First-principles data

Cd2CoAs2O8 (P-1)
functional: DFT-PBEsol
ρ_calc: 5.502 g/cm3
mean nearest-neighbor separation: 1.820 Å
a-axis lattice constant: 4.913 Å
unit cell dimension b: 5.798 Å
lattice parameter c: 6.824 Å
average distance from Cd to its 5 nearest neighbors: 2.277 Å

Ba2Mg4Sn3Bi (P-4m2), neutral Mg vacancy (site 2 of 3), 30-atom cell
functional: r²SCAN+SOC
remark: doubtful
DOS within ~0.4 eV of E_F: 0.307 states/eV per atom

trigonal cesium strontium manganese bromide Cs2SrMnBr6 (P-3m1, No. 164), V(Br)^× defect, periodic cell with 30 atoms
functional: DFT (r2SCAN)
remark: doubtful: the run may have ended in a false, metastable or unconverged electronic or spin state
net spin magnetic moment per cell: 14 Bohr magnetons
maximum local spin moment: 4.452 Bohr magnetons

VTeSe4, sheet
functional: hybrid DFT (HSE06)
computed largest energy gap near the Fermi level: 0.353 eV
computed energy gap between occupied and unoccupied states: 0.353 eV

Ta2Mo5 (I4/mmm)
functional: SOGGA
remark: doubtful: it includes the strain energy of another functional's geometry
formation enthalpy: -0.14 eV/atom

tetragonal V-Ir-Ni compound V2Ir9Ni (P4/mmm, No. 123), Vac(Ir)^× defect (site 2 of 4), 48-site supercell, all Δμ = 0 relative to the elemental phases
functional: PET-OMat-S (machine-learned potential)
ΔE_f: 2.82 eV

hexagonal barium oxide (BaO) (P63/mmc, No. 194)
functional: DFT-PBEsol
cell volume per atom: 24.1 Å³ per atom

monoclinic Ge5Si7 (P2, No. 3), V(Ge)^× defect (site 3 of 3), supercell of 48 atoms, under germanium-rich conditions
functional: MACE-MPA-0 (machine-learned potential)
ΔE_f: 2.45 eV